compound	space group	method	remark	excess enthalpy over a mechanical mixture of Ibam AuAlS<sub>2</sub> and Ibam AuGaS<sub>2</sub> [meV atom⁻¹]
ordered AuAl<sub>0.5</sub>Ga<sub>0.5</sub>S<sub>2</sub>	I222	revTPSS	doubtful: it includes the strain energy of another functional's geometry	1.438